Computed values

When a hafnium substitutional on titanium in TiCuAl4 (space group I4/mmm, #139) (1 in every 4 substituted) is calculated with LDA, the density of states within about 0.4 eV of the Fermi level is 0.804 states/eV per atom.
We ran r2SCAN on MnV2WO8 (space group Cmmm, #65) and found that its density of states within about 0.4 eV of the Fermi level is 0.298 states/eV per atom, its spin polarisation near the Fermi level is 99.00 % and its largest spin moment on one atom is 4.081 μB.
When a neutral hafnium vacancy in HfTiMo2N2 (space group Pm, #6) (supercell of 24 atoms) is calculated with r2SCAN+SOC, the density of states within about 0.4 eV of the Fermi level is 0.400 states/eV per atom.
When a cadmium substitutional on silver in AgCuZnGeTe4 (space group I-4, #82) (doped with 20% cadmium) is calculated with rev-vdW-DF2, the density of states within about 0.4 eV of the Fermi level is 0.206 states/eV per atom.
We ran r2SCAN+rVV10 on the neutral indium self-interstitial in PdNiIn4 (space group Fmmm, #69) (supercell of 24 atoms) and found that its density of states within about 0.4 eV of the Fermi level is 0.404 states/eV per atom.
When L12 CrPt3 (space group Pm-3m) is calculated with BLYP, the density of states within about 0.4 eV of the Fermi level is 1.151 states/eV per atom, the spin polarisation near the Fermi level is 55.83 % and the largest spin moment on one atom is 2.891 μB. Measurements on it find an ordered moment of 2.22 μB (for Cr, 300 K, ordered alloy).
We ran r2SCAN+D3(BJ) on a neutral iron vacancy (10-fold site) in Fe3GeTe2 (space group P6_3/mmc, #194) (supercell of 36 atoms) and found that its density of states within about 0.4 eV of the Fermi level is 0.592 states/eV per atom, its spin polarisation near the Fermi level is -18.21 %, its net spin moment of the cell is 40.81 μB and its largest spin moment on one atom is 2.940 μB.
We ran r2SCAN on Pt4NiCuAl9 (space group Cm, #8) and found that its density of states within about 0.4 eV of the Fermi level is 0.446 states/eV per atom.
When an yttrium substitutional on lanthanum in La3IrIn3Sn2 (space group P-62m, #189) (doped with 16.7% yttrium) is calculated with r2SCAN, the density of states within about 0.4 eV of the Fermi level is 0.364 states/eV per atom.
When a niobium substitutional on tantalum in CrB-type TaB (doped with 25% niobium) is calculated with r2SCAN, the density of states within about 0.4 eV of the Fermi level is 0.212 states/eV per atom.
We ran v2-sregTM on cubic inverse perovskite Ba3SnN and found that its density of states within about 0.4 eV of the Fermi level is 1.216 states/eV per atom.
When a neutral lanthanum-on-copper antisite defect in LaCuO3 (space group R-3c, #167) (supercell of 40 atoms) is calculated with PBEsol+U, the density of states within about 0.4 eV of the Fermi level is 0.226 states/eV per atom.
We ran SCAN+rVV10 on Sr4CaAl9 (space group R-3m, #166) and found that its density of states within about 0.4 eV of the Fermi level is 0.416 states/eV per atom.
We ran r2SCAN+rVV10+SOC on a neutral B interstitial in Nb2Mo3 (space group R-3m) (35-atom cell) and found that its density of states within about 0.4 eV of the Fermi level is 0.532 states/eV per atom.
We ran r2SCAN on a neutral H interstitial in TiTa2VSi8 (space group C2) (36-atom cell) and found that its density of states within about 0.4 eV of the Fermi level is 0.399 states/eV per atom.
We ran r2SCAN on the neutral boron interstitial in Mg2Ga (space group R32, #155) (supercell of 24 atoms) and found that its density of states within about 0.4 eV of the Fermi level is 0.350 states/eV per atom.
When half-Heusler YbPtBi is calculated with HSE06, the density of states within about 0.4 eV of the Fermi level is 1.179 states/eV per atom.
When a lutetium substitutional on scandium in ScZr2In3 (space group Cmmm, #65) (1 in every 6 substituted) is calculated with r2SCAN, the density of states within about 0.4 eV of the Fermi level is 0.732 states/eV per atom.
We ran PBEsol on the neutral hydrogen interstitial in Pt3Te8 (space group R-3, #148) (supercell of 33 atoms) and found that its density of states within about 0.4 eV of the Fermi level is 0.481 states/eV per atom.
We ran r2SCAN on a neutral antimony-on-zinc antisite defect in Ca3Au2Zn2Sb4 (space group P-3m1, #164) (supercell of 44 atoms) and found that its density of states within about 0.4 eV of the Fermi level is 0.145 states/eV per atom.
When a lead substitutional on arsenic (site 3 of 3) in Ca2NbNi3As4 (space group C222, #21) (1 in every 12 substituted) is calculated with r2SCAN, the density of states within about 0.4 eV of the Fermi level is 0.463 states/eV per atom.
We ran HSE06 on a cobalt substitutional on nickel (site 3 of 3) in LaY2Ni9 (space group C2/m, #12) (1 in every 27 substituted) (remark: doubtful: the cells may be in different spin or electronic states, so their differences needn't come from the stated change) and found that its density of states within about 0.4 eV of the Fermi level is 0.326 states/eV per atom and its net spin moment of the cell is 13.18 μB.
We ran r2SCAN+SOC on a neutral nitrogen vacancy in Ti2PdN (space group P6_3/mmc, #194) (supercell of 32 atoms) and found that its density of states within about 0.4 eV of the Fermi level is 0.756 states/eV per atom.
When Ir substituting for Si in C54 TiSi2 (space group Fddd) (1 in 24) is calculated with r2SCAN, the density of states within about 0.4 eV of the Fermi level is 0.402 states/eV per atom.
When an indium substitutional on aluminum (site 2 of 2) in Al4Zr2C5 (space group R-3m, #166) (doped with 25% indium) is calculated with LAK, the density of states within about 0.4 eV of the Fermi level is 0.117 states/eV per atom.
When a neutral iron-on-vanadium antisite defect in Ti2V3Fe (space group R-3m, #166) (supercell of 24 atoms) is calculated with HSE06, the density of states within about 0.4 eV of the Fermi level is 0.504 states/eV per atom.
We ran PBEsol on a neutral Ag vacancy (site 4 of 7) in Ag14GaSn (space group Amm2) (32-atom cell) and found that its density of states within about 0.4 eV of the Fermi level is 0.289 states/eV per atom.
We ran optB88-vdW on RbLiHgF6 (space group P312, #149) and found that its density of states within about 0.4 eV of the Fermi level is 0.606 states/eV per atom.
We ran HSE06 on a neutral gold-on-silver antisite defect in Au3Ag (space group Pmm2, #25) (supercell of 32 atoms) and found that its density of states within about 0.4 eV of the Fermi level is 0.217 states/eV per atom.
We ran PBEsol on a neutral Hf-on-Al antisite in HfGaAl2 (space group I4/mmm) (36-atom cell) and found that its density of states within about 0.4 eV of the Fermi level is 0.340 states/eV per atom.
When a neutral Zr interstitial in ZrRh8Sb2 (space group Immm) (33-atom cell) is calculated with r2SCAN+SOC (remark: doubtful: the average over energy may be far from the value at the Fermi level itself, and can even change the other way), the density of states within about 0.4 eV of the Fermi level is 0.717 states/eV per atom.
When a cadmium substitutional on magnesium (site 1 of 4) in Mg9In2Sn (space group P4/mmm, #123) (1 in every 36 substituted) is calculated with r2SCAN+D3(BJ), the density of states within about 0.4 eV of the Fermi level is 0.372 states/eV per atom.